Simulation summary

compound  space group  case  functional  remark  result
bare GaN(10-10)  -  surface Ga atom (bonded to 3 N, and to Cl of the adsorbate; 0.1 Å below the adsorbate-free surface's top heavy atom) beside reacted AlCl3 (split into AlCl2 (on Ga and N) and Cl (on Ga)), coverage 1.01 per nm²  r2SCAN on r2SCAN+rVV10 geometries  other products may be lower  Bader charge of Ga (ground state) 1.59 e; Bader charge of Ga (with the core hole, counting its charge) 1.85 e
cubic gallium monophosphide  -  tellurium-nitrogen pair (Te_P–N_P), charge +1  DFT-r2SCAN  -  Bader charge of Ga (one atom 1.4 Å from the defect's centre) 0.95 e; Bader charge of Ga (mean over 2 atoms 2.8 Å from the defect's centre) 0.97 e; Bader charge of Ga (mean over 2 atoms 3.3 Å from the defect's centre) 0.75 e; Bader charge of Ga (one atom 3.8 Å from the defect's centre) 0.96 e; Bader charge of P (mean over 2 atoms 4.2 Å from the defect's centre) -0.80 e; Bader charge of Ga (one atom 4.4 Å from the defect's centre) 0.76 e
Ti2CN  I41/amd  Ga on C's site, an ordered alloy  DFT-r2SCAN  -  Bader charge of Ga -0.92 e; magnetic moment of Ga 0 μB; relaxation volume 11.6 Å³; shortest Ga-Ti distance 2.32 Å
pristine GaAs(110)  -  surface Ga atom (bonded to 3 As, and to P of the adsorbate; 0.5 Å below the adsorbate-free surface's top heavy atom) beside intact adsorbed PH3, coverage 0.74 per nm²  r2SCAN on r2SCAN+rVV10 geometries  -  Bader charge of Ga (ground state) 0.69 e; Bader charge of Ga (with the core hole, counting its charge) 0.63 e